Simulation summary

Sr2CuGa (space group No. 160) by DFT-r2SCAN => volume per atom 34 A^3/atom
manganese aluminium boride MAB phase (space group No. 65), magnesium incorporated on the aluminum sublattice, site fraction 1/5 by PET-OMat-S (machine-learned potential) => substitutional energy 1.0 eV
HfFe6Ge4Si2 (space group No. 191) by DFT-PBEsol (remark: doubtful) => a 4.906 Å, c-axis length 7.842 Å
Fe2Co3Pt4(001) surface (space group No. 12), 22.5-Å-thick slab by DFT-PBEsol => electronic density of states near the Fermi level (within about 0.2 eV) 0.976 states/eV per atom, spin polarization ratio near the Fermi energy -55.65 %, highest spin magnetic moment among all atomic sites 2.924 μB
Sc4Cu3AgO8 (space group R-3m) by DFT-PBEsol => ΔEf -2.4 eV per atom
Ba2Sn3O8 (space group No. 12) by DFT-HSE06 => calculated direct band gap 4.441 eV
ZrNiSi (space group No. 129), copper incorporated on the nickel sublattice, site fraction 1/8 by DFT-r2SCAN => electronic density of states near the Fermi level (within about 0.4 eV) 0.550 states/eV per atom
AlBiO4(100) surface (space group No. 65), 9.7-Å-thick slab by DFT-r2SCAN => average nearest-neighbour interatomic distance 1.934 Å, film thickness (nucleus to nucleus) 8.772 Å, minimum interatomic distance 1.839 Å
MgZr2N3 (space group Pnma), Sn substituting for Mg, 1 in 8 by PET-OMat-S (machine-learned potential) => substitutional energy 4.3 eV
RhNi3Si2 (space group Pmc21), (110) surface, 9.6 Å film by WC (remark: doubtful: it includes the strain energy of another functional's geometry) => E_surf 2.8 J m⁻²
Fe2Co2PtNi3 (space group No. 25), neutral vacant iron site (next to 6 Co and 6 Ni), 32-atom supercell by r2SCAN+rVV10 => electronic density of states near the Fermi level (within about 0.4 eV) 0.628 states/eV per atom, spin polarization ratio near the Fermi energy -58.57 %, total spin moment per cell 46.46 μB, highest spin magnetic moment among all atomic sites 3.263 μB
Mg7Sn (space group I4/mmm) by DFT-PBEsol => electronic density of states near the Fermi level (within about 0.4 eV) 0.393 states/eV per atom